First-principles data

Formula & Space group & System & Functional & Remark & Result \\
\hline
PdBiTe & P213 & - & r2SCAN meta-GGA & - & DOS within ~0.4 eV of E$_{F}$ 0.424 states/eV per atom \\
Rh2PtIn & I4/mmm & neutral In-on-Pt antisite, 32-atom cell, from the pure elements & vdW-DF-cx & doubtful: it includes the strain energy of another functional's geometry & energy of formation -0.53 eV \\